* La3FeO6 (space group Cmc21): r2SCAN+U vibrational free energy (50 K) 53 meV/atom, vibrational free energy (100 K) 51 meV/atom, vibrational free energy (200 K) 39 meV/atom, vibrational free energy (298 K) 18 meV/atom, vibrational free energy (600 K) -83 meV/atom, vibrational free energy (1000 K) -274 meV/atom
* Sr2CaF6 (space group Immm): r²SCAN vibrational free energy (50 K) 42 meV/atom, vibrational free energy (100 K) 40 meV/atom, vibrational free energy (200 K) 28 meV/atom, vibrational free energy (298 K) 6 meV/atom, vibrational free energy (600 K) -103 meV/atom, vibrational free energy (1000 K) -307 meV/atom
* GaCuLaSrO5 (space group Cm): r²SCAN vibrational free energy (50 K) 54 meV/atom, vibrational free energy (100 K) 52 meV/atom, vibrational free energy (200 K) 40 meV/atom, vibrational free energy (298 K) 20 meV/atom, vibrational free energy (600 K) -82 meV/atom, vibrational free energy (1000 K) -273 meV/atom
* SnCdAg2Se2S2 (space group C2): r2SCAN+rVV10 vibrational free energy (50 K) 25 meV/atom, vibrational free energy (100 K) 17 meV/atom, vibrational free energy (200 K) -11 meV/atom, vibrational free energy (298 K) -49 meV/atom, vibrational free energy (600 K) -211 meV/atom, vibrational free energy (1000 K) -485 meV/atom
* Ga (elemental gallium) (space group Cmcm): r²SCAN vibrational free energy (50 K) 17 meV/atom, vibrational free energy (100 K) 9 meV/atom, vibrational free energy (200 K) -22 meV/atom, vibrational free energy (298 K) -65 meV/atom, vibrational free energy (600 K) -241 meV/atom, vibrational free energy (1000 K) -534 meV/atom
* Al2CaAs2 (space group R-3m): r²SCAN vibrational free energy (50 K) 38 meV/atom, vibrational free energy (100 K) 35 meV/atom, vibrational free energy (200 K) 20 meV/atom, vibrational free energy (298 K) -6 meV/atom, vibrational free energy (600 K) -126 meV/atom, vibrational free energy (1000 K) -344 meV/atom
* Zn23Tm6 (space group Fm-3m): r²SCAN vibrational free energy (50 K) 24 meV/atom, vibrational free energy (100 K) 19 meV/atom, vibrational free energy (200 K) -4 meV/atom, vibrational free energy (298 K) -38 meV/atom, vibrational free energy (600 K) -187 meV/atom, vibrational free energy (1000 K) -445 meV/atom
* Nb2PdO6 (space group C2/c): r²SCAN vibrational free energy (50 K) 68 meV/atom, vibrational free energy (100 K) 67 meV/atom, vibrational free energy (200 K) 58 meV/atom, vibrational free energy (298 K) 42 meV/atom, vibrational free energy (600 K) -43 meV/atom, vibrational free energy (1000 K) -210 meV/atom
* 6H-A NiBa3Sb2O9: r2SCAN+U vibrational free energy (50 K) 56 meV/atom, vibrational free energy (100 K) 53 meV/atom, vibrational free energy (200 K) 40 meV/atom, vibrational free energy (298 K) 19 meV/atom, vibrational free energy (600 K) -84 meV/atom, vibrational free energy (1000 K) -277 meV/atom
* AuCuS (space group Cmcm): r²SCAN vibrational free energy (50 K) 31 meV/atom, vibrational free energy (100 K) 24 meV/atom, vibrational free energy (200 K) -1 meV/atom, vibrational free energy (298 K) -37 meV/atom, vibrational free energy (600 K) -187 meV/atom, vibrational free energy (1000 K) -446 meV/atom
* Ga2CaAs2 (space group P63/mmc): r²SCAN vibrational free energy (50 K) 30 meV/atom, vibrational free energy (100 K) 26 meV/atom, vibrational free energy (200 K) 7 meV/atom, vibrational free energy (298 K) -24 meV/atom, vibrational free energy (600 K) -159 meV/atom, vibrational free energy (1000 K) -399 meV/atom
* NiTaTe5 (space group Cmcm): r2SCAN+rVV10 vibrational free energy (50 K) 23 meV/atom, vibrational free energy (100 K) 17 meV/atom, vibrational free energy (200 K) -7 meV/atom, vibrational free energy (298 K) -44 meV/atom, vibrational free energy (600 K) -198 meV/atom, vibrational free energy (1000 K) -463 meV/atom
* AlBaSi4O3N5 (space group Cmc21): r²SCAN vibrational free energy (50 K) 100 meV/atom, vibrational free energy (100 K) 98 meV/atom, vibrational free energy (200 K) 92 meV/atom, vibrational free energy (298 K) 80 meV/atom, vibrational free energy (600 K) 15 meV/atom, vibrational free energy (1000 K) -122 meV/atom
* FeCl3 (iron trichloride) (space group P312): r2SCAN+U+rVV10 vibrational free energy (50 K) 34 meV/atom, vibrational free energy (100 K) 31 meV/atom, vibrational free energy (200 K) 13 meV/atom, vibrational free energy (298 K) -15 meV/atom, vibrational free energy (600 K) -143 meV/atom, vibrational free energy (1000 K) -373 meV/atom
* VInBaF6 (space group P3m1): r2SCAN+U vibrational free energy (50 K) 39 meV/atom, vibrational free energy (100 K) 34 meV/atom, vibrational free energy (200 K) 15 meV/atom, vibrational free energy (298 K) -14 meV/atom, vibrational free energy (600 K) -144 meV/atom, vibrational free energy (1000 K) -374 meV/atom
* Ni2LaSi (space group R-3m): r²SCAN vibrational free energy (50 K) 33 meV/atom, vibrational free energy (100 K) 30 meV/atom, vibrational free energy (200 K) 11 meV/atom, vibrational free energy (298 K) -18 meV/atom, vibrational free energy (600 K) -150 meV/atom, vibrational free energy (1000 K) -383 meV/atom
* ZnGeN2 (zinc germanium dinitride) (space group I-42d): r²SCAN vibrational free energy (50 K) 77 meV/atom, vibrational free energy (100 K) 76 meV/atom, vibrational free energy (200 K) 69 meV/atom, vibrational free energy (298 K) 55 meV/atom, vibrational free energy (600 K) -22 meV/atom, vibrational free energy (1000 K) -177 meV/atom
* SnCrBiO6 (space group P42nm): r2SCAN+U vibrational free energy (50 K) 69 meV/atom, vibrational free energy (100 K) 68 meV/atom, vibrational free energy (200 K) 60 meV/atom, vibrational free energy (298 K) 45 meV/atom, vibrational free energy (600 K) -37 meV/atom, vibrational free energy (1000 K) -200 meV/atom
* BaRuTeO6 (space group P312): r²SCAN vibrational free energy (50 K) 66 meV/atom, vibrational free energy (100 K) 64 meV/atom, vibrational free energy (200 K) 53 meV/atom, vibrational free energy (298 K) 35 meV/atom, vibrational free energy (600 K) -55 meV/atom, vibrational free energy (1000 K) -231 meV/atom
* SnInRh3Se2 (space group R-3m): r²SCAN vibrational free energy (50 K) 26 meV/atom, vibrational free energy (100 K) 21 meV/atom, vibrational free energy (200 K) -2 meV/atom, vibrational free energy (298 K) -36 meV/atom, vibrational free energy (600 K) -184 meV/atom, vibrational free energy (1000 K) -439 meV/atom
* anti-ThCr2Si2-type BiGd2O2: r²SCAN vibrational free energy (50 K) 42 meV/atom, vibrational free energy (100 K) 37 meV/atom, vibrational free energy (200 K) 18 meV/atom, vibrational free energy (298 K) -11 meV/atom, vibrational free energy (600 K) -139 meV/atom, vibrational free energy (1000 K) -367 meV/atom
* C7H3N2NaO6 (space group P3121): r2SCAN+rVV10 vibrational free energy (50 K) 157 meV/atom, vibrational free energy (100 K) 155 meV/atom, vibrational free energy (200 K) 148 meV/atom, vibrational free energy (298 K) 136 meV/atom, vibrational free energy (600 K) 75 meV/atom, vibrational free energy (1000 K) -47 meV/atom
* Rb2MoS4 (dirubidium tetrathiomolybdate) (space group Pnma): r2SCAN+rVV10 vibrational free energy (50 K) 32 meV/atom, vibrational free energy (100 K) 25 meV/atom, vibrational free energy (200 K) 0.0 meV/atom, vibrational free energy (298 K) -35 meV/atom, vibrational free energy (600 K) -185 meV/atom, vibrational free energy (1000 K) -442 meV/atom
* BaCa(CO3)2 (space group P321): r²SCAN vibrational free energy (50 K) 97 meV/atom, vibrational free energy (100 K) 95 meV/atom, vibrational free energy (200 K) 85 meV/atom, vibrational free energy (298 K) 68 meV/atom, vibrational free energy (600 K) -16 meV/atom, vibrational free energy (1000 K) -176 meV/atom
* Al2Sr3Si2 (space group Immm): r²SCAN vibrational free energy (50 K) 32 meV/atom, vibrational free energy (100 K) 29 meV/atom, vibrational free energy (200 K) 10 meV/atom, vibrational free energy (298 K) -20 meV/atom, vibrational free energy (600 K) -153 meV/atom, vibrational free energy (1000 K) -389 meV/atom
* SiO2 (space group Cc): r²SCAN vibrational free energy (50 K) 105 meV/atom, vibrational free energy (100 K) 103 meV/atom, vibrational free energy (200 K) 96 meV/atom, vibrational free energy (298 K) 84 meV/atom, vibrational free energy (600 K) 17 meV/atom, vibrational free energy (1000 K) -121 meV/atom
* IrMg2BiO8 (space group Cmmm): r²SCAN vibrational free energy (50 K) 71 meV/atom, vibrational free energy (100 K) 69 meV/atom, vibrational free energy (200 K) 61 meV/atom, vibrational free energy (298 K) 46 meV/atom, vibrational free energy (600 K) -35 meV/atom, vibrational free energy (1000 K) -198 meV/atom
* VTiO3 (space group R3c): r2SCAN+U vibrational free energy (50 K) 69 meV/atom, vibrational free energy (100 K) 69 meV/atom, vibrational free energy (200 K) 62 meV/atom, vibrational free energy (298 K) 49 meV/atom, vibrational free energy (600 K) -26 meV/atom, vibrational free energy (1000 K) -182 meV/atom
* hollandite-type manganese(IV) oxide: r2SCAN+U vibrational free energy (50 K) 83 meV/atom, vibrational free energy (100 K) 83 meV/atom, vibrational free energy (200 K) 78 meV/atom, vibrational free energy (298 K) 68 meV/atom, vibrational free energy (600 K) 4 meV/atom, vibrational free energy (1000 K) -134 meV/atom
* K2NiF4-type calcium orthosilicate: r²SCAN vibrational free energy (50 K) 75 meV/atom, vibrational free energy (100 K) 74 meV/atom, vibrational free energy (200 K) 69 meV/atom, vibrational free energy (298 K) 56 meV/atom, vibrational free energy (600 K) -17 meV/atom, vibrational free energy (1000 K) -168 meV/atom
* CoSO4·H2O (space group C2/c): r2SCAN+U vibrational free energy (50 K) 140 meV/atom, vibrational free energy (100 K) 139 meV/atom, vibrational free energy (200 K) 132 meV/atom, vibrational free energy (298 K) 120 meV/atom, vibrational free energy (600 K) 55 meV/atom, vibrational free energy (1000 K) -78 meV/atom
* TaNiS5 (space group Cmcm): r2SCAN+rVV10 vibrational free energy (50 K) 44 meV/atom, vibrational free energy (100 K) 42 meV/atom, vibrational free energy (200 K) 30 meV/atom, vibrational free energy (298 K) 8 meV/atom, vibrational free energy (600 K) -100 meV/atom, vibrational free energy (1000 K) -301 meV/atom